Calculations on Fe in an interstitial position in 4H-silicon carbide (4H, q = +2, n_def = 1×10²⁰ cm⁻³, without phonon-carrier scattering, isotropic average) with HSE06 (partly with r²SCAN force constants) + T-matrix and Boltzmann transport (remark: the same calculation in r2SCAN missed its lab check on dopants that give free carriers; the defect's scattering is probably a little low) yield a relative reduction in κph (300 K) of 51 % and a defect-induced thermal resistivity at 300 K of 2.2 m K/kW.